Simulation summary

TiSiC2 in P3m1 by LDA (remark: doubtful) -> harmonic mean of the directional hole effective masses 0.690 mₑ
Pb3SnHf2O9 in P4/mmm by r2SCAN (remark: doubtful) -> harmonic mean of the directional hole effective masses 1.750 mₑ
Al6P5As in C222 by SCAN -> harmonic mean of the directional hole effective masses 0.344 mₑ
HfSi5C6 in P3m1 by PBEsol -> harmonic mean of the directional hole effective masses 0.764 mₑ
CaSe2 in I4/mmm by PBE (remark: doubtful: the gap is so narrow that the bands may be inverted) -> harmonic mean of the directional hole effective masses 0.625 mₑ
YScInN3 in P3m1 by LDA (remark: doubtful) -> harmonic mean of the directional hole effective masses 0.404 mₑ
Mo2SSe3, isolated sheet by GFN1-xTB (tight binding) -> harmonic mean of the directional hole effective masses 1.961 mₑ
Cs2Pb2Br3I3 in Cmmm, +0.75% biaxial strain in the (010) plane by PBEsol -> harmonic mean of the directional hole effective masses 0.156 mₑ, energy relative to the unstrained structure 0.756 meV/atom, ⟨σ∥⟩ (tension positive) 0.352 GPa